Simulation summary

crystal & symmetry & system & method & remark & result \\
\hline
a single Co adatom on one layer of pseudomorphic Rh on Ru(0001) & - & - & transition-state theory on r²SCAN+rVV10 & not checked against measurements; the added element's arrangement is assumed; only a scale, as the barrier is under 3 kT & k_hop per path along the easiest direction (T = 250 °C) 1.2e+11 s⁻¹; k_hop per path along the easiest direction (T = 400 °C) 2.2e+11 s⁻¹ \\
interstitial O in amorphous In-Ga oxide (In:Ga = 1:1) & - & at a site where it rests at charge 0 as a peroxide ion, with O bonded to Ga at 1.93 Å, and O bonded to Ga at 1.87 Å, Ga at 1.91 Å & HSE06 (relaxed in HSE06) & a learned potential made the glass; not checked against measurements, and a related check on crystals missed; one site in one model & charge-state transition level (0/-1) under the CBM 0.84 eV; charge-state transition level (-1/-2) under the CBM 1.20 eV; charge-state transition level (0/-2) referenced to the VBM 1.64 eV; charge-state transition level (0/-1) referenced to the VBM 1.82 eV; charge-state transition level (-1/-2) referenced to the VBM 1.46 eV \\
hexagonal ScRuSi & P6̄2m, hexagonal & r2SCAN-relaxed structure & LAK & - & mean Fermi velocity vF 4.89 ×10⁵ m/s \\
Mo (110), bare & - & reaction MoO2(acac)2 → C10H13MoO6* + H* (by C-H scission; MoO2(acac)2 = bis(acetylacetonato)dioxomolybdenum) at a full inhibitor layer of bis(dimethylamino)dimethylsilane (bound by SiMe2(NMe2)2 → SiC6H17N2* + ½ H2; 2.0 per nm²), less one molecule per cell,, supercell area 1.54 nm², p_gas = 10 Pa & transition-state theory on r²SCAN+rVV10 & not checked against measurements; with estimated vibrations & activation energy for reaction out of the adsorbed state from the Arrhenius equation at 250 °C 0.67 eV; log10 of the prefactor of the reaction from the adsorbed state in s⁻¹ at 250 °C 13.1; lg(k/s⁻¹) for the reaction starting from the adsorbed state, 250 °C 6.6; log10 kr (reverse reaction, kr in s⁻¹) at 250 °C 5.3; log10 of the reactive sticking coefficient at 250 °C 0.0 \\
(001)-oriented monoclinic HfO₂ on amorphous SiO₂ & - & O atom (bonded to 1 Si at 1.67 Å and 2 Hf at 2.10 to 2.11 Å; 2.3 Å from the defect's centre; 0.3 Å into the monoclinic HfO2 from the interface) at an O vacancy (charge +1; spin moment 1 μB; 2.6 Å into the monoclinic HfO2 from the interface) in a stack & PBEsol ΔSCF on HSE06 geometries & atoms' shifts narrowly missed their lab check; one small model of the interface & O 1s chemical shift due to initial-state effects, relative to the same atom in the defect-free system 0.78 eV; screening part of the defect-induced O 1s core-level shift (same atom, with vs. without the defect) -0.16 eV \\
wurtzite AlN & P63mc & N on Al's site, charge -3, spin 1/2, about C1 symmetry, nucleus: N with 1 N at 1.34 Å and 2 Al at 1.81 Å, 1.34 Å from the atom with the most spin & r²SCAN on HSE06 geometries & in a test radical the isotropic part was over 25% off the all-electron value & a_iso(¹⁴N) 22.9 MHz; ¹⁴N dipolar HFCC A_dip (A∥ = A_iso + 2A_dip) 21.1 MHz \\
hexagonal Ti & P6₃/mmc, hexagonal & P randomly substituted for Ti, 12.0 defects per 100 lattice sites & DFT (PBEsol) & the lattice partly rebuilt itself on relaxing; a cell changed shape, which a film might not allow & atomic RMSD from ideal lattice sites 0.57 Å; largest principal strain against the perfect crystal at equal volume (in any cell, uncertain by up to 2 points) 6.6 % \\
M-phase (P21/c) HfO₂ (1̄11) film with 5 layers of metal ions and vacuum on both sides & - & 4 O replaced by NH on each surface per 44 Å² cell & one-shot HSE06 on r²SCAN+rVV10 orbitals and geometries & not checked against measurements; sensitive to the arrangement of H; the k-mesh can miss a band edge & mean electron affinity χ of the two faces, referenced to the bulk conduction band minimum 0.35 eV \\
α-quartz SiO₂ & P3₂21, trigonal & Oᵢ–Hᵢ complex, charge +1, atom: O with 1 O at 1.46 Å and 2 Si at 1.75 to 1.76 Å, bonded to the defect's own O & HSE06 ΔSCF on r²SCAN geometries & such values missed their lab check & O 1s core-level binding energy shift from the defect-free crystal 4.25 eV \\
wurtzite Al0.75Sc0.25N with Ca on 4.17% of the cation sites and Si on 4.17% of the cation sites & - & stress-free, one quasi-random Al32Sc12Si2Ca2N48 cell & r²SCAN+rVV10 & - & piezoelectrically stiffened longitudinal sound velocity along the c axis 9.27 km/s \\
Cu (111), bare & - & reaction Hf(NEtMe)4 → C12H31HfN4* + H* (by C-H scission; Hf(NEtMe)4 = tetrakis(ethylmethylamido)hafnium) at a full inhibitor layer of butanethiol (bound by BuSH → C4H9S* + ½ H2; 6.1 per nm²), supercell area 1.48 nm², p_gas = 10 Pa & transition-state theory on optB88-vdW//r²SCAN+rVV10 & not checked against measurements; a surface atom is drawn up, over an unknown barrier; from a constrained structure, not a true saddle; the final products' energy is unknown; with estimated vibrations & log10 of the net rate per site in s⁻¹ at 150 °C, ignoring competing reactions -30.4; log10 of the net rate per site in s⁻¹ at 250 °C, ignoring competing reactions -25.4; log10 of the net rate per site in s⁻¹ at 350 °C, ignoring competing reactions -22.0 \\
gas-phase reaction SiCl(CH3)3 + Si(CH3)(OSiH3)3 → Si(CH3)4 + SiCl(OSiH3)3 & - & second reactant: a molecular model of a methyl; surface modeled: a low-k organosilicate & PW6B95-D3(BJ)//ωB97X-D3(BJ) & not checked against measurements; another of the model's groups binds in the highest saddle, which may lie too low & enthalpy of the singlet transition state for step 2 of 2 relative to the separated reactants at 298 K 217.3 kJ mol⁻¹ \\
W (110), bare & - & MoOF4 adsorbed on a full inhibitor layer of (dimethylamino)trimethylsilane (bound by SiMe3(NMe2) → SiC5H14N* + ½ H2; 2.0 per nm²), cell footprint 1.48 nm² & rev-vdW-DF2//r²SCAN+rVV10 & not checked against measurements & molecular adsorption energy (negative if bound) -1.43 eV \\
aqueous [Co(C3H4N2)(OH)(H2O)4]⁺ & - & octahedral, quartet, ligand bound by 1 ring N, protonated at ring N; ligand, in any protonation state: pyrazole & ωB97M-V/SMD//B3LYP-D4 with no outer waters & - & E_HOMO -9.345 eV; E(LUMO) (may correspond to a diffuse state) 0.520 eV; implicit-solvent free energy of solvation -291.5 kJ mol⁻¹; dipole moment about the center of mass 4.74 D \\
bare amorphous InGaZnO4 & - & intact adsorbed SiCl4, coverage 0.86 per nm² & r²SCAN on r²SCAN+rVV10 geometries & one small patch, and a learned potential made the glass; at best metastable, as a reacted form is lower & change in vacuum level on adsorption (after minus before) 0.38 eV \\
orthorhombic Zr₂Ga₃ & Fdd2, orthorhombic & r2SCAN-relaxed structure, c < a < b & DFT (r2SCAN) & - & ballistic-limit conductance per cross-sectional area, current crossing the (111) plane 0.435 ×10¹⁵ S/m² \\
a-Al₂O₃ with OH coverage of 7.2 nm⁻² & - & surface O atom (bonded to H and 2 Al; donating an H bond to Cl; 2.4 Å below the adsorbate-free surface's top heavy atom) beside reacted SiMeCl3 (split into CH3Cl2Si (on O) and Cl (with no bond to the surface)), adsorption density 0.90 nm⁻² & r²SCAN+rVV10 & one small patch, and a learned potential made the glass; the surface is metastable, as it has a lower form; other products may be lower & internuclear distance of the oxygen-hydrogen bond 1.00 Å; minimum O–Al bond length 1.77 Å; longest O–Al bond length 1.80 Å; donated H-bond length (H···Cl) 2.03 Å \\
gas-phase reaction W(tBu)F5 → WF5 + tBu & - & - & a collision-limit estimate on CCSD(T)//PBE0-D3(BJ) & not checked against measurements & log10 of an upper bound on the high-pressure rate constant in s⁻¹ at 200 °C 1.2; log10 of an upper bound on the high-pressure rate constant in s⁻¹ at 300 °C 4.6; log10 of an upper bound on the high-pressure rate constant in s⁻¹ at 400 °C 7.0 \\
the product complex of the gas-phase protolysis Ir(MeCp)(chd) + HI → Ir(chd)I + MeCpH & - & singlet; MeCpH: 1-methylcyclopentadiene, chd: 1,3-cyclohexadiene & ωB97X-D3(BJ) & - & Ir–C distance (bond broken in the reaction) 2.14 Å; Ir–C Mayer BO (bond cleaved in the reaction) 2.16; H–I distance (bond broken in the reaction) 2.76 Å; H–I Mayer BO (bond cleaved in the reaction) 0.00; Ir-I bond distance (bond that forms during the reaction) 2.66 Å; Mayer bond order (MBO) of the Ir–I bond created during the reaction 0.77 \\
4H-SiC & P6₃mc, hexagonal & Cᵢ–P_Si complex, 4H, charge state 0, S = 1/2, hexagonal Si site, approximately Cs symmetry & hybrid DFT (HSE06) & - & net spin magnetization summed over all C sites 0.81 electrons; net spin magnetization summed over all P sites 0.04 electrons; net spin magnetization summed over all Si sites 0.16 electrons \\
gas-phase reaction MoBr4 + H2 → MoHBr3 + HBr & - & - & ωB97M-V//PBE0-D3(BJ) & not checked against measurements & ΔH_rxn at 298 K 98.9 kJ mol⁻¹; ΔrG (298 K, 1 bar) 86 kJ mol⁻¹; ΔrG (500 K, 1 bar) 75 kJ mol⁻¹; ΔrG (700 K, 1 bar) 65 kJ mol⁻¹ \\
second transition state in the aqueous cleavage of the Si-N bond of SiF3-NHSiH3 (a cluster model of silicon nitride) by water & - & 3 further explicit waters, in pure water, associative path; at this point: H transfer & B3LYP-D4/C-PCM & - & distance between the central Si and the leaving N 1.718 Å; magnitude of the imaginary wavenumber 274 cm^-1 \\
the aqueous cleavage of the Hf-N bond of Hf(OH)3-NH2 (a cluster model of the oxidised surface of a nitride of Hf) by OH⁻ & - & 3 further explicit waters, etchant at 1 mol/L, hydrolysis & LC-ωPBE-D3(BJ)/SMD//B3LYP-D4 & this method missed its lab check; includes the metal's uptake of water; the metal may hold too few waters & free energy of the pre-reaction complex with respect to the isolated reactants at 25 °C -152.5 kJ mol⁻¹; ΔG‡ (Hf–N cleavage, 25 °C, vs. separated reactants) -103.0 kJ mol⁻¹; free energy of the product complex with respect to the isolated reactants at 25 °C -136.7 kJ mol⁻¹ \\
the gas-phase dissociation CH2tBu⁻ → tBu + CH2⁻ & - & parent molecule: neopentyl radical & ωB97M-V//ωB97X-D3(BJ) & not checked against measurements & energy of dissociation at 0 K 3.49 eV \\